- La2RuAlO6 (Fm-3m, cubic): DFT-PBE (remark: doubtful: it includes the strain energy of another functional's geometry) formation energy -2.65 eV per atom
- WTiO4 (Cmmm, orthorhombic), under uniaxial strain of +3.6% in the [100] direction: DFT (LDA) density of states within about 0.2 eV of the Fermi level 0.575 states/eV per atom, energy relative to the unstrained cell 22.33 meV/atom, uniaxial stress, positive in tension 18.63 GPa
- Ni4MgPb (P-6m2, hexagonal), at a pressure of 10 GPa: DFT-PBEsol volume 12.7 Å³ per atom
- Mg2OsH6 (Fm-3m), +3% biaxial strain in the (111) plane, other dimensions held: HSE06@PBE computed smallest direct gap 4.522 eV
- In5AlP4As2 (P3m1, trigonal): SCAN electron effective mass 0.07 electron masses
- Pd (palladium): DFT-PBEsol bulk modulus 205 GPa; vs expt.: bulk modulus 195 GPa (corrected for zero-point effects)
- Ga2AlAs3 (P3m1, trigonal), (10-10) plane strained biaxially by -0.8%: TASK computed band gap 1.58 eV
- MoN (molybdenum mononitride) (P6_3/mmc, hexagonal): DFT-PBEsol density 9.306 g/cm³, mean distance to the nearest neighbour 2.146 Å, lattice constant a 2.832 Å, lattice constant c 11.30 Å, shortest distance from Mo to another atom 2.131 Å; vs expt.: MoN (hexagonal): density 9.18 g/cm³ (theoretical (full) density)
- InSbSeTe2 (R3m, rhombohedral): PET-OMat-S+D3(BJ) (machine-learned potential) formation energy -0.27 eV per atom
- Ga4B2N3P3 (P3m1), at 6 GPa: DFT-PBEsol density of states within about 0.4 eV of the Fermi level 0.147 states/eV per atom
- SnSi2Ge3 (I-4m2, tetragonal), (001) plane strained biaxially by +3%: DFT-PBEsol mean in-plane stress, positive in tension 3.247 GPa
- rosiaite-type strontium metaantimonate, (0001) plane strained biaxially by +3%, remaining dimensions unchanged: CHGNet 0.3.0 (machine-learned potential) energy relative to the unstrained cell 19.62 meV/atom, mean in-plane stress, positive in tension 6.580 GPa